{"formula": "ZrPd5Ga", "sg": "P4/mmm", "case": "under uniaxial strain of +2% in the [001] direction, other dimensions fixed", "xc": "r2SCAN+SOC", "density of states within about 0.2 eV of the Fermi level [states/eV per atom]": 0.169, "energy relative to the unstrained cell [meV/atom]": 4.182, "uniaxial stress, positive in tension [GPa]": 4.031}
{"formula": "Co2ZrSi2", "sg": "I4/mmm", "case": "-2% uniaxial strain along [100]", "xc": "HSE12s", "density of states within about 0.2 eV of the Fermi level [states/eV per atom]": 0.279}
{"formula": "C4H4O2", "sg": "P-1", "case": "at p = 2 GPa", "xc": "rVV10", "remark": "doubtful", "hole mass (harmonic mean over directions) [m_e]": 2.298}
{"formula": "Ba3OS2", "sg": "P-3m1", "case": "P-3m1 atomic arrangement with 33% mixed pairs", "xc": "HSE06", "volume [Å³/atom]": 28.5}
{"formula": "Sr2Mg2SiGa", "sg": "P2_1/m", "xc": "vdW-DF-cx", "density of states within about 0.4 eV of the Fermi level [states/eV per atom]": 0.405}
{"formula": "ZrTa5Si4", "sg": "P4/m", "xc": "r2SCAN", "density [g/cm³]": 11.46, "mean distance to the nearest neighbour [Å]": 2.552, "lattice constant a [Å]": 6.787, "lattice constant c [Å]": 3.487, "mean distance from the Zr site to its 4 nearest neighbours [Å]": 2.692}
{"formula": "InSnO3", "sg": "P-31m", "xc": "SevenNet-0 (machine-learned potential)", "formation energy [eV/atom]": -1.41}
{"formula": "Ca2Ti2As2OCl2", "sg": "I4/mmm", "case": "biaxially strained by +1.5% in the (001) plane", "xc": "MS-B86bl", "density of states within about 0.2 eV of the Fermi level [states/eV per atom]": 0.251, "spin polarisation near the Fermi level [%]": 50.36, "largest spin moment on one atom [μB]": 0.638}
{"formula": "MgAg2TeSe4", "sg": "Imma", "case": "+1% biaxial strain in the (010) plane", "xc": "PBEsol", "energy relative to the unstrained cell [meV/atom]": 1.076, "mean in-plane stress, positive in tension [GPa]": 0.824}
{"formula": "TaCo7", "sg": "Fm-3m", "xc": "OFR2", "formation energy [eV/atom]": -0.01}
{"formula": "NaZnCoH6", "sg": "P312", "xc": "PBEsol", "remark": "doubtful", "lowest optical phonon at the zone centre (negative if imaginary) [cm⁻¹]": 71.15}
{"formula": "GeSiC", "sg": "P-3m1", "case": "(0001) in-plane biaxial strain of -3.6%, no out-of-plane cell relaxation", "xc": "LDA", "calculated band gap [eV]": 0.00}
{"formula": "BeHg3S2Te2", "sg": "R3m", "xc": "PBEsol", "density [g/cm³]": 7.269, "mean distance to the nearest neighbour [Å]": 2.438, "lattice constant a [Å]": 4.205, "lattice constant c [Å]": 41.62, "mean distance from the Hg site to its 4 nearest neighbours [Å]": 2.650}
{"formula": "CrIn2Se2S2", "sg": "Imma", "case": "spins ferromagnetic", "xc": "vdW-DF2", "calculated band gap [eV]": 0.00}
{"formula": "Ti4GaC3 MAX phase", "xc": "BEEF-vdW", "density of states within about 0.4 eV of the Fermi level [states/eV per atom]": 0.273}
{"formula": "TaV2CrN4", "sg": "R3m", "xc": "r2SCAN", "calculated band gap [eV]": 0.00}
{"formula": "Sr6Ca6SnSi5", "sg": "P-6", "case": "+0.75% biaxial strain in the (0001) plane", "xc": "r2SCAN", "remark": "doubtful: the gap is so narrow that the bands may be crossed or inverted", "calculated smallest direct gap [eV]": 0.026}
{"formula": "Cd4MnS4Se", "sg": "I-4", "case": "ferromagnetic (101) sheets with alternating magnetization", "xc": "r2SCAN", "largest spin moment on one atom [μB]": 4.372, "energy relative to the ferromagnetic start [meV per Mn atom]": 0.72}
{"formula": "C5H10F6N2O4Se2", "sg": "P2_1/c", "xc": "r2SCAN+D3(BJ)", "volume [Å³/atom]": 11.1}
{"formula": "Ca3HfTiO7", "sg": "I4mm", "case": "at p = 16 GPa", "xc": "GW (G0W0@r2SCAN)", "calculated band gap [eV]": 3.92}
{"formula": "Na2ZnSnS4", "sg": "I-42m", "xc": "PET-MAD-S 1.6 (machine-learned potential)", "formation energy [eV/atom]": -0.98}
{"formula": "CH6BF4N3", "sg": "R3m", "case": "at p = 4 GPa", "xc": "GAM", "hole mass (harmonic mean over directions) [m_e]": 2.990}
{"formula": "stannite Cu2ZnSiS4", "case": "(110) in-plane biaxial strain of +1.6%, no out-of-plane cell relaxation", "xc": "r2SCAN", "onset of strong absorption (10 per μm) [eV]": 2.910, "reflectance at 589 nm [%]": 23.75, "refractive index at 589 nm": 2.898, "extinction coefficient at 589 nm": 0.094, "refractive index at 193 nm": 2.501, "extinction coefficient at 193 nm": 1.454}
{"formula": "CoCu5", "sg": "P2/m", "xc": "EAM (force field)", "shear modulus (Hill average) [GPa]": 52.46, "Young's modulus (Hill average) [GPa]": 139.2, "Poisson's ratio (Hill average)": 0.326, "longitudinal speed of sound in a polycrystal [km/s]": 4.781, "transverse speed of sound in a polycrystal [km/s]": 2.428, "elastic Debye temperature [K]": 356.7}